{"compound": "AlSb (space group F-43m) doped with 5.4×10²⁰ cm⁻³ C occupying 3.12% of the Sb sublattice", "system": "neutral dopants in a periodic supercell, lattice constants fixed at the undoped r2SCAN+rVV10 values, without SOC", "method": "r²SCAN", "remark": "not checked against measurements", "calculated undoped band-gap energy Eg0 [eV]": 1.469}
{"compound": "amorphous In-Ga-Zn oxide (In:Ga:Zn = 1:4:1)", "system": "Zn atom (bonded to 4 O at 1.93 to 2.00 Å), defect-free, quenched sample 4", "method": "LAK on r²SCAN geometries", "remark": "such values missed their lab check; a learned potential made the glass", "⁶⁷Zn NQCC (C_Q) [MHz]": -19.2}
{"compound": "4H-SiC", "space_group": "P6₃mc, No. 186", "system": "gallium–chlorine defect pair (Ga_{Si}–Cl_{C}), 4H polytype, charge -1, spin 1/2, on the hexagonal site of C and the hexagonal site of Si, about C1 symmetry, nucleus: Si with 4 C at 1.88 to 1.89 Å and 1 Si at 2.64 Å, 2.64 Å from the atom with the most spin", "method": "HSE06", "remark": "the isotropic part lacks core polarization", "eigenvalue of A(²⁹Si) closest to zero [MHz]": -30.6, "²⁹Si A-tensor principal component of second-largest magnitude [MHz]": -30.7, "largest-magnitude principal component of A(²⁹Si) [MHz]": -34.1}
{"compound": "O vacancy near the o-HfO₂(100)/a-SiO₂ interface", "system": "0.3 Å into orthorhombic HfO₂ from interface 2, site bonded to 2 Hf + 1 Si", "method": "HSE06", "remark": "one site in one model; a metastable level; a nearby site is lower; a lower state of another sort isn't counted; this method missed its lab check", "Et − EV (+1/0, o-HfO₂) [eV]": 2.50, "adiabatic (+1/0) trap level below the orthorhombic HfO₂ conduction band [eV]": 3.53, "+1/0 trap level above the valence band edge of amorphous SiO₂ [eV]": 2.92, "trap level (+1/0) below EC of a-SiO₂ [eV]": 4.55}
{"compound": "Ru(0001)-(2×2) with 0.25 ML of O in hcp sites", "system": "Br atom (bonded to Si) of intact adsorbed SiBr4, adsorbate coverage of 0.99 per nm²", "method": "r²SCAN+rVV10", "remark": "at best metastable, as a reacted form is lower", "Br–Si bond length [Å]": 2.24, "vertical position with respect to the top non-H surface atom prior to adsorption [Å]": 4.0}
{"compound": "H2 adsorbed on aminated monoclinic HfO2(001), with 3.8 bridging NH2 and 3.8 bridging OH per nm²", "system": "coverage 0.95 per nm², intact", "method": "HSE06-D3//r²SCAN+rVV10", "remark": "not checked against measurements; the surface is metastable, as it has a lower form", "Ead (negative values indicate attraction to the surface) [eV]": -0.14}
{"compound": "a-SiO₂ surface at a coverage of 4.1 OH/nm²", "system": "band of the Si-O stretch of O bonded to Hf and Si (mixed with the antisymmetric Hf-O stretch of O bonded to Hf and Si; Si-O stretch of OH bonded to Si; the lower in wavenumber of 2 such; one mode per cell) at the reacting site after the step O-H* + O-HfI3* → (O)2HfI2* + HI (earlier: HfI4 binds at O-H and loses I as HI), 1.5 nm² surface cell", "method": "rev-vdW-DF2", "remark": "such values missed their lab check in r2SCAN+rVV10; one small patch, and a learned potential made the glass; the product may have lower forms", "harmonic vibrational frequency [cm^-1]": 950}
{"compound": "clean rutile SnO₂ (110) surface", "system": "ordered monolayer of the phosphonic acid C6H6F9O3P (R-PO(OH)2 → RPO3H* + H*, R = 1H,1H,2H,2H-perfluorohexyl, H* on a surface anion), Γ = 1.86 molecules nm⁻², 2/cell", "method": "rev-vdW-DF2", "remark": "this kind of calculation missed its lab check; sensitive to the slab's thickness; such tilts were far too large; protons moved, so the layer isn't quite the equation's product", "mean chain tilt from the substrate normal [°]": 76.5}
{"compound": "CuAl₂", "space_group": "I4/mcm, No. 140", "system": "calcium diffusing by the vacancy mechanism, substitutional on the Al site, paired with V_Al", "method": "r²SCAN", "Ca magnetic moment in the lowest-energy configuration [Bohr magnetons]": 0, "ΔV_rel (ground state) [Å^3]": 2.6, "shortest Ca-Al distance in the lowest-energy state [Å]": 2.92, "shortest Ca-Cu distance in the lowest-energy state [Å]": 3.20}
{"compound": "TiN(111), with a full layer of NH in the places of the next N", "system": "O atom (bonded to Ru; accepting an H bond from N; one of 2 alike) of intact adsorbed RuO4, coverage 1.08 per nm²", "method": "PBEsol ΔSCF on r²SCAN+rVV10 geometries", "remark": "its lab check passed, but had no case like this; an idealized termination; a bond of the surface opens", "O 1s core-level binding energy (CLBE, Fermi-level reference, aligned to one measured peak) [eV]": 529.71}
{"compound": "HfZrO4", "space_group": "Pc", "system": "La on Hf's site next to Mg on Hf's site, polar orthorhombic phase, Hf and Zr in alternate (001) planes, charge -1, atom: Mg with 7 O at 1.99 to 2.40 Å, part of the defect", "method": "r²SCAN", "ground-state partial charge on magnesium from Bader analysis [e]": 1.70}
{"compound": "amorphous 1:1:2 indium-gallium-zinc oxide", "system": "Ga atom (bonded to 5 O; 3.56 Å from the defect) at interstitial H (charge -1; as H on metal; nearest metals Zn at 1.7 Å, Ga at 1.7 Å, Zn at 2.6 Å, Ga at 3.2 Å and In at 3.3 Å)", "method": "r²SCAN", "remark": "not checked against measurements; a learned potential made the glass; usually not the lowest form at this charge; includes a lasting rearrangement of the glass; without the cell's charged background, about 0.2 eV higher per unit of positive charge; with the core hole its sign may differ", "initial-state gallium 1s core-electron binding energy minus its mean value in the film without defects [eV]": 0.09, "initial-state ΔBE(Ga 1s) vs. the same atom without the defect [eV]": 0.06}
{"compound": "HfN", "space_group": "Fm-3m", "system": "Be on N's site", "method": "r²SCAN", "QTAIM atomic charge q(Be) [e]": -1.19, "local magnetic moment on Be [Bohr magnetons]": 0, "relaxation volume [Å^3]": 6.9, "d_min(Be-Hf) [Å]": 2.29}
{"compound": "As_Si substitutional defect at the metastable tetragonal MoSi₂(110)∥α-quartz SiO₂(0001) coincidence interface with O-terminated quartz", "system": "interfacial solute density of one atom per 1.59 nm², 9:7 surface cells in coincidence at 19°, SiO₂ side strained by 4.4% and 4%", "method": "r²SCAN", "remark": "not checked against measurements; an idealized interface, with no sites tried inside the SiO2; the partner has distorted; the clean interface may be only metastable; may not be fully relaxed; the host has moments that may be an artifact", "minimum segregation energy over all sites, relative to a substitutional site in bulk MoSi₂ (negative if bound) [eV]": -0.98}
{"compound": "alpha-Al₂O₃", "system": "lanthanum–germanium defect pair (La_{Al}–Ge_{Al}), charge 0, spin 1/2, about C1 symmetry, nucleus: O with 2 Al at 1.81 to 1.94 Å, 1 Ge at 1.98 Å and 1 La at 2.15 Å, 1.98 Å from the atom with the most spin", "method": "r²SCAN on HSE06 geometries", "remark": "this charge is never the stable one", "¹⁷O quadrupole coupling constant [MHz]": 4.43, "N↑ − N↓ in the atom's Voronoi cell [electrons]": 0.061}
{"compound": "amorphous 10:1:1 indium-gallium-zinc oxide", "system": "In atom (bonded to 5 O at 2.05 to 2.24 Å), defect-free, melt-quenched sample 7", "method": "r²SCAN with semicore states", "remark": "such values missed their lab check, which had only other elements; a learned potential made the glass", "C_Q(¹¹⁵In) [MHz]": -165}